First-principles data

Q: What does DFT (LDA) give for the (11-20) face of N2TiZr (No. 166) (7.7 Å thin film) (remark: doubtful)?
A: The mean density of states in a window of roughly ±0.2 eV centred on E_F is 0.483 states/eV per atom.

Task: estimate the DFT-PBEsol result for Ge substituting for Al in InAlAsSb (R3m) (1 in 7).
Answer: a-axis lattice constant 4.329 angstrom, cell length c 21.26 angstrom, avg. dopant–NN distance (4 neighbors) 2.688 angstrom and change in average atomic volume 0.756 %

Q: What does DFT-PBEsol give for the (100) face of N3Nb2V (No. 31) (5.8 Å thin film)?
A: The calculated bandgap energy is 0.00 eV.

Task: estimate the DFT (LDA) result for the (001) face of IrPt4 (No. 87) (7.9 Å thin film).
Answer: WF 5.92 eV